When Bi2SnS4 in R-3m is calculated with DFT-r2SCAN, the calculated electronic band gap is 0.89 eV. Experiment gives Bi2SnS4 (hexagonal) a band gap of 0.54 eV.
We ran DFT-r2SCAN on Zn₃Ir₃Co₂ in P-6m2 and found that its formation energy per atom is -0.04 eV/atom.
We ran r2SCAN+rVV10 on Pb2CdS3 in Pnma and found that its ρ is 6.77 g cm⁻³, its energy relative to competing phases is 61 meV/atom and its cohesive energy of the solid is 3.44 eV/atom.
We ran r2SCANh on PtMg₇Cu₁₆Si₈Se₂₄S₈ in Cm and found that its calculated electronic band gap is 0.80 eV.